DFT results

According to PBE+rVV10L, a freestanding sheet of Ta2Nb2Se3STe4 (remark: doubtful: it includes the strain energy of another functional's geometry) has a formation energy of -0.6 eV per atom.

According to DFT (PBE), monoclinic AlNi5 (No. 12) has a formation energy of -0.3 eV per atom.